{"compound": "NbRh2Al3", "space_group": "P4/mmm", "method": "DFT-r2SCAN", "N(E) within ~0.2 eV of EF [states/eV per atom]": 0.361}
{"compound": "ordered MoVS2.5Te1.5", "space_group": "P3m1", "system": "I incorporated on the Te sublattice (site 1 of 3), 1/9 substitution", "method": "rVV10", "N(E) within ~0.4 eV of EF [states/eV per atom]": 0.442, "spin polarisation of the electronic states near the Fermi level [%]": -18.47, "total spin magnetic moment of the cell [Bohr magnetons]": 4.24, "highest spin moment of any atom [Bohr magnetons]": 0.664}
{"compound": "Ti3VN4", "space_group": "Cmmm", "system": "Mo substituting for V, 1 in 4", "method": "DFT-PBEsol", "N(E) within ~0.4 eV of EF [states/eV per atom]": 0.470}
{"compound": "Rb2LaOsO6", "space_group": "Fm-3m", "method": "MACE-MPA-0 (machine-learned potential)", "heat of formation [eV/atom]": -2.1}
{"compound": "Y3MnAl3Ge2", "space_group": "P-62m", "system": "(10-10)-oriented surface, thickness t = 6.0 Å", "method": "HISS", "remark": "not the ground state; doubtful: it includes the strain energy of another functional's geometry", "surface energy γ [J m-2]": 1.3}
{"compound": "La2Zn2In", "space_group": "P4/mbm", "system": "(100)-oriented surface, thickness t = 7.2 Å", "method": "DFT-PBEsol", "vacuum work function [eV]": 2.8}
{"compound": "V6AlSn", "space_group": "Pm-3", "system": "neutral Al-site vacancy, 32 atoms per supercell", "method": "DFT-r2SCAN", "mean radial shift ⟨Δr⟩ of the defect's first neighbours (negative if inward) [Å]": -0.026, "max. displacement of host atoms [Å]": 0.100}
{"compound": "Sn2Se3Te", "space_group": "Pm", "system": "Sb substituting for Sn (next to 5 Se and 1 Te), 1 in 8", "method": "optB86b-vdW", "remark": "doubtful: it includes the strain energy of another functional's geometry", "substitutional energy [eV]": 0.5}
{"compound": "AlB2-type tantalum diboride", "space_group": "P6/mmm", "method": "DFT-PBEsol", "N(E) within ~0.2 eV of EF [states/eV per atom]": 0.327, "average band velocity magnitude at EF [10⁵ m/s]": 8.884}
{"compound": "RbScGaF7", "space_group": "Amm2", "method": "DFT-r2SCAN", "volumetric mass density [g/cm3]": 4.106, "nearest-neighbor distance averaged over all atoms [Å]": 2.077, "length of lattice vector a [Å]": 3.978, "b [Å]": 6.360, "unit-cell parameter c [Å]": 10.65, "average bond length from Sc to its 7 closest atoms [Å]": 2.069}
{"compound": "ordered Sn0.5Ge0.5Se", "space_group": "P2_1/c", "system": "2D sheet, 2-layer-thick film", "method": "DFT-r2SCAN", "hole conductivity effective mass (directional harmonic mean) [m₀]": 0.275}
{"compound": "VPd2NiGe2", "space_group": "P2_1/m", "system": "(001)-oriented surface, thickness t = 21.6 Å", "method": "DFT-PBEsol", "net magnetic moment μ [μB/atom]": 0.1}